Calculated properties

formula & space group & functional & result \\
\hline
orthorhombic Y$_6$Ni$_2$Zn & #71 & r2SCAN meta-GGA & resistivity times mean free path along worst axis 44.5 ×10⁻¹⁶ Ω m² \\
orthorhombic Mg$_5$In$_6$Ga & #71 & r2SCAN meta-GGA & mean Bader basin volume (Mg) 8.1 Å³; mean Bader basin volume (In) 34.1 Å³; mean Bader basin volume (Ga) 25.5 Å³ \\